formula, symmetry, system, theory, remark, result
Pd₃Cu₁₃, Amm2, "neutral V_Pd center (next to 11 Cu and 1 Pd), simulation box of 32 atoms", r2SCAN+rVV10, -, density of states within about 0.4 eV of the Fermi level 0.299 states/eV per atom
BaAgI3, C2/m, "neutral Ba vacancy, 30-atom cell, from the pure elements", DFT (PBEsol), -, formation energy 6.51 eV
Cu₆ZnO₈, Fm3̄m, "Al_Zn center, 1 of 4 replaced", N12, doubtful: it includes the strain energy of another functional's geometry, substitution energy -3.73 eV
MgCd2Y3Au2Ag, Amm2, -, DFT-LDA, -, density of states within about 0.4 eV of the Fermi level 0.700 states/eV per atom
Hf₄Ni₂AsP, P1̄, -, MACE-MPA-0 (machine-learned potential), -, transverse speed of sound in a polycrystal 2.496 km/s; elastic Debye temperature 324.9 K
FePt5, P-62m, "Zn substituting for Fe, 1 in 6", DFT (PBEsol), -, density of states within about 0.4 eV of the Fermi level 1.122 states/eV per atom; spin polarisation near the Fermi level -4.65 %; net spin moment of the cell 24.41 μB; largest spin moment on one atom 3.280 μB
LiYbPb, -, "(11-20) film, about 10 Å thick, with Na for the outermost Li", HISS, -, theoretical band gap 0.00 eV
Ba₂ZnO₃, C2/c, "P_O center (site 3 of 4), 1 of 12 replaced", r2SCAN meta-GGA, -, substitution energy 5.15 eV
InAl₂As₂Sb, I4̄m2, -, DFT-LDA, -, electron effective mass 0.06 m_e
CsRbOsO₄, I4̄, -, r2SCAN meta-GGA, -, volume 26.9 Å³/atom
Sr₂AsCl, R3̄m, -, HISS, -, electron effective mass 0.32 m_e
YCu₄, I4/mmm, "(001)-oriented surface, 4.4-Å-thick slab", DFT (PBEsol), -, surface energy 1.28 J/m2
Cs₃LaI₆, P4₂/m, "Y_La center, 1 of 4 replaced", r2SCAN+rVV10, -, theoretical widest gap near the Fermi level 3.664 eV; theoretical gap between filled and empty levels 3.664 eV
Sr2RhGa, R3m, "(11-20) surface, 4.3 Å film", MACE-MPA-0 (machine-learned potential), -, surface energy 0.50 J/m2
La2PdCu3Ge4, P-4m2, "neutral Cu-on-La antisite, 30-atom cell", HISS, -, density of states within about 0.4 eV of the Fermi level 0.343 states/eV per atom
YbPt₂B, P6₂22, "neutral V_B center, simulation box of 36 atoms", HSE06 hybrid DFT, -, density of states within about 0.4 eV of the Fermi level 0.652 states/eV per atom
CaIn₂Ge₂, P3̄m1, "Na_Ca center, 1 of 6 replaced", WC, doubtful: it includes the strain energy of another functional's geometry, substitution energy 1.41 eV
Ta₅Nb₂, -, "slab model of the (101) surface, ≈10-Å-thick layer, film plane {710} in the underlying cubic frame, outermost Ta exchanged for W", DFT (PBEsol), -, mean distance to the nearest neighbour 2.720 Å; height between the outermost atoms 8.563 Å; distance from a replaced site to the nearest atom of the rest of the film 2.625 Å
RhCo₃N, Pm3̄m, "C_N center, 1 of 8 replaced", PBEsol+DMFT, -, largest lasting moment of a d shell in the paramagnet 0.840 μB; largest instantaneous moment of a d shell 1.647 μB
MnFe₂Pt₂Ni₅, C2/m, "neutral V_Pt center, simulation box of 30 atoms", HSE06 hybrid DFT, -, density of states within about 0.4 eV of the Fermi level 0.295 states/eV per atom; spin polarisation near the Fermi level -34.64 %; net spin moment of the cell 45.65 μB; largest spin moment on one atom 3.954 μB
InGa2Al2P5, I-4m2, -, DFT (PBEsol), -, elastic constant C13 61.29 GPa; elastic constant C33 122.8 GPa; elastic constant C44 57.29 GPa; Poisson's ratio (Hill average) 0.269; Vickers hardness (empirical estimate) 6.747 GPa
ordered Mg₀.₅Zn₀.₅Se, Pmn2₁, "(100)-oriented surface, 8.2-Å-thick slab", r2SCAN+D3(BJ), doubtful: it includes the strain energy of another functional's geometry, surface energy 0.59 J/m2
Y₂GaSn₂, C2/m, -, r2SCAN meta-GGA, -, elastic Debye temperature 257.0 K
Zn₄SSeTe₂, I4̄, -, HSE06 hybrid DFT, -, theoretical widest gap near the Fermi level 2.346 eV; theoretical gap between filled and empty levels 2.346 eV
W₂Mo₈Cr, C2/m, "(100)-oriented surface, 7.6-Å-thick slab", BEEF-vdW, -, density of states within about 0.2 eV of the Fermi level 1.000 states/eV per atom
CaCo₄In₆, I4̄2m, -, SevenNet-0 (machine-learned potential), -, volume 19.7 Å³/atom
ScNi₄As₂, P4₂/mnm, "Zr_Sc center, 1 of 4 replaced", r2SCAN+rVV10, -, density of states within about 0.4 eV of the Fermi level 0.693 states/eV per atom
Hf₄TiSSe₉, Cm, "2D form, 1 layer thick", PET-OMAD-S+D3(BJ) (machine-learned potential), -, cleavage energy 0.73 J/m2
TaVW₄, P4/mmm, -, HISS, -, density of states within about 0.4 eV of the Fermi level 0.445 states/eV per atom
Ca₂InBi₅, I4/mmm, "neutral Inᵢ center, simulation box of 32 atoms", GAM, -, density of states within about 0.4 eV of the Fermi level 0.491 states/eV per atom
BaTaO3, Pm-3m, -, WC, -, theoretical band gap 0.00 eV
Sr₂RuCoO₆, C2/m, "neutral V_Ru center, simulation box of 40 atoms", r2SCAN meta-GGA, -, density of states within about 0.4 eV of the Fermi level 0.299 states/eV per atom; spin polarisation near the Fermi level 58.41 %; net spin moment of the cell 20 μB